Calculated properties

1. S1 Sc5 Sn3 [P6$_{3}$/mcm, No. 193]: r2SCAN calculated band-gap energy (incl. SOC) 0.00 eV